DFT results

crystal; space group; system; theory; remark; result
lead cadmium zinc selenide PbCd2ZnSe4; P1; ordered, space group Cm, 54% unlike pairs; r²SCAN; -; energy measured from that of the Cm ordering with an unlike-pair fraction of 46% -9.633 meV/atom
TaMo3Se8; Imm2; -; GFN1-xTB (tight binding); doubtful: it relaxed to a cell whose proportions differ from the given one's by over 8%; mean atomic volume 19.5 A^3/atom